Computed values

## CsRbSn2Br6 [#155]
DFT (LDA) results
hole effective mass (harmonic mean over directions): 0.089 mₑ
highest Γ-point phonon frequency of the simulation cell: 163.2 cm⁻¹

## Ag2ScBSe4 [#82]
DFT-r2SCAN results
formation energy from the elements: -0.62 eV/atom